Computed values

Sb₂Te₃ (0001) (R-3m) grown on ZnTe (111)B (F-43m) by r2SCAN+rVV10 => work of separation (WoS) 0.381 J m⁻², closest atomic contact across the interface 2.70 Å, interface dipole -1.35 eV
Im-3m Mo(110) on Fd-3m Si(110) by r2SCAN+rVV10 (remark: this method failed a lab check: work of separation) => work of separation (WoS) 4.01 J m⁻²
Ta (110) (Im-3m) grown on ZnO₂H₂ (001) (P2₁2₁2₁) by r2SCAN+rVV10 (remark: this method failed a lab check: work of separation) => work of separation (WoS) 2.41 J m⁻²
MgCl₂ (0001) (P-3m1) grown on Al₂O₃ (0001) (R-3c) by r2SCAN+rVV10 => work of separation (WoS) 0.300 J m⁻², closest atomic contact across the interface 2.78 Å, interface dipole -0.592 eV
ZnSnP₂ (100) (I-42d) grown on Cs₂S₃ (010) (Cmc2₁) by r2SCAN+rVV10 => work of separation (WoS) 0.200 J m⁻², closest atomic contact across the interface 3.51 Å, interface dipole 1.47 eV
GaP (111)B (F-43m) grown on SrMg₂As₂ (0001) (P-3m1), coincidence cell 2 by r2SCAN+rVV10 => work of separation (WoS) 1.36 J m⁻², closest atomic contact across the interface 2.50 Å, interface dipole 1.77 eV
Co₂MnSi (111) (Fm-3m) grown on Au (100) (Fm-3m), coincidence cell 3 by r2SCAN+rVV10 => work of separation (WoS) 3.35 J m⁻², closest atomic contact across the interface 2.55 Å, contact potential across the interface -0.950 eV
Ni (001)/zircon-structured HfSiO₄ (100) interface by r2SCAN+rVV10 (remark: this method failed a lab check: a work of adhesion's change between two substrates) => interfacial cleavage energy 1.33 J m⁻², metal–substrate work of adhesion Wa (not exceeding 2σ_metal) 1.33 J m⁻², Young's contact angle 123 °
HoRh (110) (Pm-3m) grown on InGaZnO₄ (11-20) (R3m) by r2SCAN+rVV10 (remark: this method failed a lab check: work of separation) => work of separation (WoS) 2.74 J m⁻²
Ag (100) (Fm-3m) grown on SrZrO₃ (010) (Pnma) by r2SCAN+rVV10 (remark: this method failed a lab check: work of separation) => work of separation (WoS) 1.08 J m⁻²
Ge (111) (Fd-3m) grown on GeS₂ (001) (P2₁/c) by r2SCAN+rVV10 => work of separation (WoS) 0.270 J m⁻², closest atomic contact across the interface 2.64 Å, interface dipole -0.133 eV
LaPd₃ (100) (Pm-3m) grown on NbB (001) (Cmcm) by r2SCAN+rVV10 => work of separation (WoS) 4.10 J m⁻², closest atomic contact across the interface 2.07 Å, contact potential across the interface 1.32 eV
SiC (111)B (F-43m) grown on Be₂C (111) (Fm-3m) by r2SCAN+rVV10 => work of separation (WoS) 2.71 J m⁻², closest atomic contact across the interface 1.75 Å, interface dipole -0.116 eV
FeCo (110) (Pm-3m) grown on Ba₃In₂O₆ (001) (I4/mmm) by r2SCAN+rVV10 (remark: this method failed a lab check: work of separation) => work of separation (WoS) 1.43 J m⁻²
I4/mcm CoSn2(101) on Pm-3m TiRe(100) by r2SCAN+rVV10 => work of separation (WoS) 3.51 J m⁻², closest atomic contact across the interface 2.43 Å, contact potential across the interface -0.246 eV
Zr₂Si (001) (I4/mcm) grown on GeTe (100) (Fm-3m) by r2SCAN+rVV10 (remark: this method failed a lab check: work of separation) => work of separation (WoS) 2.75 J m⁻²